Simulation summary

[PET-OMAD-S (machine-learned potential)] Rh10HfGe5 (space group Pm): energy of formation = -0.62 eV per atom
[r²SCAN] BaRu2Ge2 (space group Fddd), at 1.5 GPa: volume = 21.3 Å³ per atom
[MACE-MPA-0 (machine-learned potential)] CuTlTe2 (space group P-4m2): volume = 32.5 Å³ per atom
[TPSS] HfZrMoSe6 (space group R3): reflectance at 589 nm = 37.54 %, refractive index at 193 nm = 1.635, extinction coefficient at 193 nm = 1.813
[revTPSS] SiI3At (space group Pmn21), at 6 GPa: mean electron mass = 0.42 electron masses
[OFR2] NbHfB2 (space group Amm2): energy of formation = -0.81 eV per atom
[optB88-vdW] CoAg3 (space group Pm-3m) (remark: doubtful): net moment = 0.37 μB per atom
[MACE-MPA-0 (machine-learned potential)] NiLi8 (space group I4/mmm): lowest optical phonon at the zone centre (negative if imaginary) = 121.1 cm⁻¹
[HISS] TaV6 (space group I4/mmm) (remark: doubtful: it relaxed to a cell whose proportions differ from the given one's by over 8%): density of states within about 0.2 eV of the Fermi level = 0.740 states/eV per atom
[AM05] CrNi6Al (space group P4/mmm) (remark: doubtful: it includes the strain energy of another functional's geometry): energy of formation = -0.26 eV per atom
[HSE] Zr3MoC4 (space group I4/mmm): density of states within about 0.2 eV of the Fermi level = 0.284 states/eV per atom
[PBEsol+DMFT] Fe6B3N2 (space group R-3m), at 6 GPa: largest lasting moment of a d shell in the paramagnet = 0.944 μB, largest instantaneous moment of a d shell = 2.035 μB, mass enhancement of the quasiparticles = 1.947